## ZrNbSi2O7 (C2)
CHGNet 0.3.0 (machine-learned potential) results
frequency of the lowest Γ-point optical mode (negative values denote imaginary frequencies): 79.45 cm^-1

## monoclinic In$_{3}$GaP$_{2}$Sb$_{2}$ (Cm, monoclinic), at 3 GPa
SG4 results
frequency of the lowest Γ-point optical mode (negative values denote imaginary frequencies): 19.45 cm^-1

## 3R-MoS$_{2}$, under uniaxial strain of +2% in the [1$\bar{1}$00] direction
PET-MAD-S 1.6+D3(BJ) (machine-learned potential) results
frequency of the lowest Γ-point optical mode (negative values denote imaginary frequencies): 259.5 cm^-1

## trigonal VSnS$_{2}$Te$_{2}$ (P3m1, trigonal)
rVV10 results
frequency of the lowest Γ-point optical mode (negative values denote imaginary frequencies): 23.85 cm^-1

## rhombohedral C$_{3}$GeSi$_{6}$ (R3m, rhombohedral)
PET-OMat-S (machine-learned potential) results
frequency of the lowest Γ-point optical mode (negative values denote imaginary frequencies): 92.72 cm^-1

## rhombohedral Ca$_{2}$Cu$_{3}$Si (R$\bar{3}$m, rhombohedral)
PBEsol results
frequency of the lowest Γ-point optical mode (negative values denote imaginary frequencies): 120.0 cm^-1
phonon contribution to the basal-plane electrical resistivity at 300 K: 22.02 μΩ cm
c-axis electron-phonon resistivity at 300 K: 14.59 μΩ cm
total EPC strength λ: 0.372
electron mean free path at 300 K: 7.529 nm

## monoclinic K$_{2}$SnZn$_{2}$Te$_{4}$ (C2/m, monoclinic)
PBEsol results
frequency of the lowest Γ-point optical mode (negative values denote imaginary frequencies): 39.91 cm^-1

## D022 ZrAl$_{3}$
PET-OMat-S (machine-learned potential) results
frequency of the lowest Γ-point optical mode (negative values denote imaginary frequencies): 123.9 cm^-1

## trigonal Hg$_{5}$MgS$_{4}$Te$_{2}$ (P3m1, trigonal)
PBEsol results
frequency of the lowest Γ-point optical mode (negative values denote imaginary frequencies): 14.65 cm^-1

## L12 ZrPt$_{3}$ (Pm$\bar{3}$m, cubic), under biaxial strain of +1.5% in the (001) plane, other dimensions fixed
r²SCAN results
frequency of the lowest Γ-point optical mode (negative values denote imaginary frequencies): 99.84 cm^-1

## rhombohedral LaAuO$_{2}$ (R$\bar{3}$m, rhombohedral), at 8 GPa
r²SCAN results
frequency of the lowest Γ-point optical mode (negative values denote imaginary frequencies): 83.17 cm^-1
⟨ε$_{∞}$⟩: 4.968
mean long-wavelength refractive index: 2.229
optical anisotropy Δn (n$_{e}$ − n$_{o}$): -0.064

## trigonal Tl$_{2}$Ga$_{2}$S$_{3}$Te (P3m1, trigonal)
MACE-MPA-0+D3(BJ) (machine-learned potential) results
frequency of the lowest Γ-point optical mode (negative values denote imaginary frequencies): 18.13 cm^-1

## tetragonal Ag$_{2}$CdSiSe$_{4}$ (I$\bar{4}$2m, tetragonal), under uniaxial strain of -0.5% in the [001] direction
PBEsol results
frequency of the lowest Γ-point optical mode (negative values denote imaginary frequencies): 25.75 cm^-1

## tetragonal CuBiOTe (P4/nmm, tetragonal), under uniaxial strain of +1.5% in the [100] direction
PET-MAD-S 1.6 (machine-learned potential) results
frequency of the lowest Γ-point optical mode (negative values denote imaginary frequencies): 33.87 cm^-1

## AuNi3 (Pm-3m), on the lattice of AuCu3
HISS results
frequency of the lowest Γ-point optical mode (negative values denote imaginary frequencies): 135.6 cm^-1

## orthorhombic Na$_{2}$HgCl$_{4}$ (Cmmm, orthorhombic)
r²SCAN results
frequency of the lowest Γ-point optical mode (negative values denote imaginary frequencies): 39.42 cm^-1
⟨ε$_{∞}$⟩: 2.888
mean long-wavelength refractive index: 1.699

## tetragonal CaCoRuGe$_{2}$ (I$\bar{4}$m2, tetragonal)
PBEsol results
frequency of the lowest Γ-point optical mode (negative values denote imaginary frequencies): 133.6 cm^-1

## Ti4PtCu (P4/mmm), on the lattice of Ti4PtAg
PET-OMat-S (machine-learned potential) results
frequency of the lowest Γ-point optical mode (negative values denote imaginary frequencies): 65.38 cm^-1

## TiMo2 (Cmme)
PET-OMat-S (machine-learned potential) results
frequency of the lowest Γ-point optical mode (negative values denote imaginary frequencies): 36.84 cm^-1

## γ-InSe (R3m), +1.12% shear strain between [1-100] and [11-20]
HSE06+D3 results
frequency of the lowest Γ-point optical mode (negative values denote imaginary frequencies): 39.58 cm^-1

## kotulskite (PdTe), under uniaxial strain of -0.75% in the [0001] direction
PET-OMat-S (machine-learned potential) results
frequency of the lowest Γ-point optical mode (negative values denote imaginary frequencies): 66.98 cm^-1

## AsSBr (P-1)
PET-OMat-S+D3(BJ) (machine-learned potential) results
frequency of the lowest Γ-point optical mode (negative values denote imaginary frequencies): 61.29 cm^-1

## hexagonal ordered Ge$_{0.5}$Si$_{0.5}$C (P$\bar{6}$m2, hexagonal), at 4.5 GPa
r²SCAN+D3(BJ) results
frequency of the lowest Γ-point optical mode (negative values denote imaginary frequencies): 47.77 cm^-1
average lattice thermal conductivity at 300 K: 46.17 W/(m·K)
phonon thermal conductivity perpendicular to the c-axis at 300 K: 66.44 W/(m·K)
κ$_{L}$,c(300 K): 5.641 W/(m·K)
average κ$_{L}$ at 300 K (isotopically pure): 48.60 W/(m·K)

## monoclinic Zn$_{2}$Sn$_{2}$S$_{3}$Se (Cm, monoclinic)
SevenNet-l3i5 (machine-learned potential) results
remark: doubtful: it relaxed to a cell whose proportions differ from the given one's by over 8%
frequency of the lowest Γ-point optical mode (negative values denote imaginary frequencies): 28.62 cm^-1

## Ag2Ru5 (I4/mmm)
r²SCAN results
frequency of the lowest Γ-point optical mode (negative values denote imaginary frequencies): 70.56 cm^-1

## WInO4 (P21/c)
r²SCAN results
frequency of the lowest Γ-point optical mode (negative values denote imaginary frequencies): 88.29 cm^-1

## MgZn2In2O6 (R3m)
r²SCAN results
frequency of the lowest Γ-point optical mode (negative values denote imaginary frequencies): 56.63 cm^-1
⟨ε$_{∞}$⟩: 4.072
mean long-wavelength refractive index: 2.018

## tetragonal Au$_{5}$Pt$_{3}$ (P4/mmm, tetragonal)
PBEsol results
frequency of the lowest Γ-point optical mode (negative values denote imaginary frequencies): 31.85 cm^-1

## orthorhombic LaAuZn$_{2}$Si (Imm2, orthorhombic)
PBEsol results
frequency of the lowest Γ-point optical mode (negative values denote imaginary frequencies): 63.91 cm^-1
total EPC strength λ: 0.374
electron mean free path at 300 K: 8.437 nm

## tetragonal Cs$_{2}$MgI$_{2}$Cl$_{2}$ (I4/mmm, tetragonal), -2.25% uniaxial deformation along [100], cell otherwise fixed
PBEsol results
frequency of the lowest Γ-point optical mode (negative values denote imaginary frequencies): 34.87 cm^-1
⟨ε$_{∞}$⟩: 3.338
mean long-wavelength refractive index: 1.827

## rhombohedral Hg1 Pb2 Sn1 Te4 (R3m)
PET-MAD-S 1.6 (machine-learned potential) results
frequency of the lowest Γ-point optical mode (negative values denote imaginary frequencies): 32.55 cm^-1

## tetragonal SrPtGa$_{2}$Si (I4mm, tetragonal)
PET-OMAD-S (machine-learned potential) results
frequency of the lowest Γ-point optical mode (negative values denote imaginary frequencies): 95.21 cm^-1